DFT results

compound  space group  system  theory  remark  result
α-cristobalite SiO2(101) surface with 4.9 single silanol groups per nm²  -  Cl atom (in ClOV; bonded to V) of the adsorbed product of the step O-VOCl2* + H → O-VOCl* + HCl (earlier: VOCl3 binds at O-H and loses Cl as HCl), θ = 0.61 nm⁻²  PBEsol ΔSCF on r²SCAN+rVV10 geometries  its lab check passed, but had no case like this; the product may have lower forms  Cl 2p3/2 core ionization energy (relative to the vacuum level of the surface with no adsorbate, calibrated using one experimental peak) 204.49 eV
zinc-blende InP  F-43m  phosphorus on the indium site neighboring substitutional oxygen on the phosphorus site, charge +3, atom: O with 1 P at 1.52 Å, part of the defect  r²SCAN ΔSCF  such values missed their lab check; one k-point can split like atoms by about 0.3 eV  O 1s core-level binding energy shift relative to substitutional O on the P site in charge state +1 0.70 eV; initial-state contribution to the O 1s core-level shift relative to substitutional O on the P site in charge state +1 -0.35 eV; final-state contribution to the O 1s core-level shift relative to O on the P site in charge state +1 1.05 eV
single Ni atom adsorbed at an A-type, square-microfaceted step of Cu(111)  -  -  RPBE  the same calculation in r2SCAN+rVV10 missed its lab check on barriers  upper-terrace diffusion barrier (hopping) 0.056 eV; diffusion barrier for hopping along the lower step edge 0.418 eV; descent saddle-point energy for the hop mechanism, relative to the upper-edge adsorption site 0.675 eV; ΔEES for the hopping mechanism, ETS(descent) − ETS(terrace) 0.590 eV; energy barrier for an adatom at the upper step edge to descend by exchange with a step-edge atom 0.250 eV; EES (exchange), descent saddle relative to terrace saddle 0.165 eV
monoclinic HfO2(001) film on an amorphous SiO2 substrate  -  O atom (bonded to 2 Hf at 1.92 to 1.95 Å with an angle of 131°; 5.0 Å from the defect's centre; 0.2 Å into the monoclinic HfO2 from the interface) at interstitial H (charge -1; 1.5 Å into the amorphous SiO2 from the interface) in a stack  PBEsol ΔSCF on HSE06 geometries  atoms' shifts narrowly missed their lab check; one small model of the interface; atoms move off their sites  O 1s XPS chemical shift from the mean line inside the monoclinic HfO2 layer of the defect-free stack -1.34 eV; initial-state contribution to the O 1s core-level shift relative to the average line inside defect-free monoclinic HfO2 -1.43 eV; O 1s ΔBE, final-state part (ref. mean line inside defect-free m-HfO2) 0.09 eV
amorphous indium gallium zinc oxide with an atomic ratio of In:Ga:Zn = 1:2:1  -  O atom (bonded to 3 Ga; 1.65 Å from the defect) at interstitial H (charge +1; as a hydroxyl; nearest metals Ga at 2.3 Å, In at 2.6 Å, Ga at 2.8 Å, Ga at 2.8 Å and Ga at 2.9 Å)  LAK on r²SCAN geometries  such values missed their lab check; a learned potential made the glass  ¹⁷O quadrupolar coupling constant C_Q 2.77 MHz
TeZn  F-43m  substitutional carbon on the tellurium site, charge state -2, free-carrier scattering neglected, defect concentration 1 × 10²⁰ cm⁻³, T = 300 K, RTA  PBEsol (partly with r²SCAN force constants) + T-matrix and Boltzmann transport  the same calculation in r2SCAN missed its lab check on dopants that give free carriers; the defect's scattering is probably a little low  ν at 50% cumulative κL 0.88 THz; phonon mean free path at 50% cumulative thermal conductivity 440 nm
(110) MgF2  -  ligand transfer F* + BCl3 → Cl* + BFCl2, which hands Cl to a top Mg atom (originally bonded to 5 F; already with 1 Cl in place of as many F), 1.58 nm² slab cell  r²SCAN+rVV10  not checked against measurements; the product has a lower form  reaction energy from the separated reactants to the separated products 0.45 eV; E_des(product) 0.81 eV
wurtzite GaN  P6_3mc  substitutional boron on the gallium site neighboring substitutional boron on the gallium site, charge +1, C1 symmetry, local vibrational mode: the 2nd highest of 13 found about its light atoms  RPBE at r²SCAN's lattice  further local modes may be missing  wave number within the harmonic approximation 946 cm⁻¹
tetragonal rutile O2Sn  -  substitutional zinc on the tin site neighboring substitutional fluorine on the oxygen site, charge 0, spin 1/2, about Cs symmetry, nucleus: Sn with 6 O at 2.01 to 2.08 Å, 4.71 Å from the atom with the most spin  DD-PBE0 on HSE06 geometries  -  net spin within the atom's Voronoi cell 0.000 electrons
a-Ta2O5 (4.7 OH/nm²)  -  N atom (in C4H14N2OZr; bonded to H, 2 C and Zr; donating an H bond to O) of the adsorbed product of the step O-Zr(NMe2)3* + H2O → O-Zr(NMe2)2(OH)* + HNMe2 (earlier: Zr(NMe2)4 binds at O-H and loses NMe2 as HNMe2), θ = 0.79 nm⁻²  r²SCAN ΔSCF on r²SCAN+rVV10 geometries  not checked against measurements; one small patch, and a learned potential made the glass; the surface is metastable, as it has a lower form; one NMe2 had taken a further hydrogen beforehand, which the equation doesn't show; the product may have lower forms  N 1s core-level shift relative to N bonded to 2 C and Zr in gas-phase Zr(NMe2)4 1.88 eV; initial-state contribution to the N 1s core-level shift relative to N bonded to 2 C and Zr in gas-phase Zr(NMe2)4 2.21 eV; core-hole screening contribution to the nitrogen 1s shift relative to N bonded to 2 C and Zr in gaseous Zr(NMe2)4 -0.33 eV
amorphous indium-gallium oxide (1:1 In:Ga)  -  H atom (neighbours Ga at 1.64 Å (which has 4 O), In at 2.14 Å (5 O); nearest O at 2.49 and 2.56 Å) at an O vacancy with one H 3.2 Å away (charge 0; as H on metal; the missing O was bonded to 1 In and 2 Ga; the metals nearest to the vacant site are In at 1.6 Å, Ga at 2.0 Å, Ga at 2.7 Å, Ga at 3.5 Å and In at 3.7 Å)  r²SCAN  not checked against measurements; a learned potential made the glass; this form is never the stable one in HSE06  A_iso(¹H) 15.2 MHz; weakest principal hyperfine coupling to the hydrogen-1 nucleus 13.2 MHz; ¹H A-tensor principal value (middle by absolute value) 14.0 MHz; strongest principal hyperfine coupling to the hydrogen-1 nucleus 18.4 MHz
amorphous Na2Si2O5 with one added Mg atom  -  net charge 0, mean of per-cell minimum-energy sites  r²SCAN  not checked against measurements; a learned potential made the glass  E_sol (ref. bulk Mg) -0.19 eV; solution energy relative to a free Mg atom -1.90 eV
amorphous gallium-zinc oxide (1:1 Ga:Zn)  -  H atom (neighbours Zn at 1.58 Å (which has 3 O), Zn at 1.78 Å (4 O); nearest O at 2.64 and 2.94 Å) at an O vacancy holding one H (charge +1; as H on metal; the missing O was bonded to 1 Ga and 2 Zn; nearest metals Zn at 1.6 Å, Zn at 1.9 Å, Ga at 2.8 Å, Ga at 3.2 Å and Ga at 3.4 Å)  r²SCAN  such values missed their lab check, which had only other elements; a learned potential made the glass; includes a lasting rearrangement of the glass  C_Q(²H) 0.060 MHz; quadrupole asymmetry parameter η 0.53
alpha-Al2O3  R-3c  substitutional nitrogen on the oxygen site neighboring substitutional gallium on the aluminum site, charge +4, C1 symmetry, local vibrational mode: the 2nd highest of 2, an asymmetric O-N-O stretch  r²SCAN  -  proportion of the vibrational mode's kinetic energy localised on the nitrogen of the defect 0.46; fractional contribution to the kinetic energy of the mode from one oxygen atom located 1.39 Å from the defect nitrogen 0.23; fractional contribution to the kinetic energy of the mode from one oxygen atom located 1.37 Å from the defect nitrogen 0.06; fractional contribution to the kinetic energy of the mode from one aluminum atom located 2.23 Å from the defect nitrogen 0.02; angle between the c axis and the displacement of the defect N atom 67 deg
hydroxylated monoclinic HfO2(-111), with 2.3 terminal OH and 2.3 bridging OH per nm²  -  band of the Mo-O stretch of OH bonded to Mo (one mode per cell) at the reacting site after the step O-MoO2Cl* + H2O → O-MoO2(OH)* + HCl (earlier: MoO2Cl2 binds at O-H and loses Cl as HCl), 1.3 nm² cell  rev-vdW-DF2  such values missed their lab check in r2SCAN+rVV10; the product may have lower forms  wave number (harmonic) 700 cm⁻¹
CHCCHCHO adsorbed on Rh(100)  -  -  r²SCAN+rVV10//rev-vdW-DF2  the same calculation in rev-vdW-DF2 missed its lab check  formation energy relative to CH4(g), H2O(g) and H2(g) 3.75 eV